Computed values

We ran HSE06 hybrid DFT on Cs2Rb3LiF6 (space group C2) and found that its calculated VBM–CBM gap is 6.77 eV.

When TiV4W intermetallic (space group F-43m, cubic) is calculated with PBEsol+DMFT, the calculated VBM–CBM gap is 0.00 eV.

When Pb2MgGe2S5 (space group R3m, rhombohedral) is calculated with HSE06 hybrid DFT, the calculated VBM–CBM gap is 0.68 eV.

We ran HSE06 hybrid DFT on CdLi2SiSeTe3 (space group Cm, monoclinic) and found that its calculated VBM–CBM gap is 2.02 eV.